formula  space group  case  theory  plasma energy of the free electrons [eV]
hexagonal HfNiBe  P-6m2, #187  wavelength: 1064, thickness: 10  r2SCAN, from the optical spectrum  5.19
SrNiSi  Pnma  -  r2SCAN+rVV10, from the optical spectrum  2.39
orthorhombic YPtIn2  Cmcm, #63  -  r2SCAN, from the optical spectrum  3.93
tetragonal Na3RhSi  P4/mmm, #123  -  r2SCAN, from the optical spectrum  2.98
trigonal Li15Mg6Cu15Sb4  P-3m1, #164  wavelength: 555, thickness: 10  PBEsol, from the optical spectrum  3.16
hexagonal ZnAl  P63/mmc, #194  -  r2SCAN, from the optical spectrum  9.33
tetragonal LiMgHg  I4mm, #107  -  r2SCAN, from the optical spectrum  7.11
ScCuSi  P-62m  -  r2SCAN, from the optical spectrum  2.18
tetragonal Li2CaGa2  I4/mmm, #139  wavelength: 633, thickness: 10  PBE, from the optical spectrum  5.37
hexagonal Li5Ni3N3  P-62m, #189  -  r2SCAN+rVV10, from the optical spectrum  5.14
tetragonal NaIrSn4  I4/mcm, #140  -  r2SCAN, from the optical spectrum  2.66
tetragonal BaTl3Ge  I4mm, #107  wavelength: 532, thickness: 10  PBEsol, from the optical spectrum  4.01
orthorhombic Ba5Cu42P10  Pmm2, #25  -  r2SCAN, from the optical spectrum  4.34
orthorhombic AgAlGe  Ama2, #40  -  r2SCAN, from the optical spectrum  6.63
Y3H4Cl2  P-3m1  -  r2SCAN+rVV10, from the optical spectrum  2.21
cubic ZrPt2Zn  Fm-3m, #225  -  r2SCAN, from the optical spectrum  6.20